Calculated properties

* amorphous In-Ga-Zn-O (In:Ga:Zn = 3:2:1), O atom (bonded to 2 In and 2 Ga; 3.66 Å from the defect) at an O vacancy holding one H (charge +1; as H on metal; the missing O was bonded to 1 In, 1 Ga and 1 Zn; nearest metals Ga at 1.8 Å, In at 2.1 Å, Zn at 2.3 Å, Ga at 3.1 Å and In at 3.7 Å): r2SCAN (remark: not checked against measurements; a learned potential made the glass; without the cell's charged background, about 0.2 eV higher per unit of positive charge; with the core hole its sign may differ) initial-state O 1s core-level binding energy shift relative to the O average in the defect-free film 0.60 eV, initial-state ΔBE(O 1s) vs. the same atom without the defect 0.12 eV
* amorphous oxide of Ga and Zn in the atomic ratio 5:1, O atom (bonded to 3 Ga; 1.89 Å from the defect) at interstitial H (charge -1; as a hydroxyl; nearest metals Ga at 2.2 Å, Zn at 2.5 Å, Ga at 2.5 Å, Ga at 2.7 Å and Ga at 3.1 Å): r2SCAN (remark: not checked against measurements; a learned potential made the glass; metals trap two of the electrons; includes a lasting rearrangement of the glass; without the cell's charged background, about 0.2 eV higher per unit of positive charge; with the core hole its sign may differ) initial-state O 1s core-level binding energy shift relative to the O average in the defect-free film -0.54 eV, initial-state ΔBE(O 1s) vs. the same atom without the defect -0.95 eV
* amorphous oxide of In and Zn in the atomic ratio 1:5, O atom (bonded to 1 In and 4 Zn; 1.79 Å from the defect) at an O vacancy holding two H (charge +2; as one H on metal and a hydroxyl; the missing O was bonded to 2 In and 2 Zn; nearest metals Zn at 1.8 Å, In at 2.4 Å, In at 2.4 Å, Zn at 2.8 Å and Zn at 3.6 Å): r2SCAN (remark: not checked against measurements; a learned potential made the glass; without the cell's charged background, about 0.2 eV higher per unit of positive charge; with the core hole its sign may differ) initial-state O 1s core-level binding energy shift relative to the O average in the defect-free film 0.28 eV, initial-state ΔBE(O 1s) vs. the same atom without the defect 0.27 eV
* amorphous In-Ga-Zn oxide (In:Ga:Zn = 1:3:6), O atom (bonded to 1 Ga and 2 Zn; to 1 Ga and 3 Zn without the defect; 2.78 Å from the defect) at interstitial H (charge -1; as a hydroxyl; nearest metals Zn at 2.3 Å, Zn at 2.3 Å, Zn at 2.6 Å, Zn at 2.7 Å and In at 2.8 Å): r2SCAN (remark: not checked against measurements; a learned potential made the glass; metals trap two of the electrons, and in HSE06 such forms are almost never as stable as charge +1; without the cell's charged background, about 0.2 eV higher per unit of positive charge; with the core hole its sign may differ) initial-state O 1s core-level binding energy shift relative to the O average in the defect-free film -0.06 eV, initial-state ΔBE(O 1s) vs. the same atom without the defect -0.06 eV